Simulation summary

crystal & space group & method & remark & energy of mixing from Ba2ZnSeO6 and Sr2ZnSeO6 in the Fm-3m structure [meV/atom] \\
\hline
BaSrZnSeO6 & #216 & DFT-PBEsol & doubtful: the cell and its end members may not have kept one structure & 9.473 \\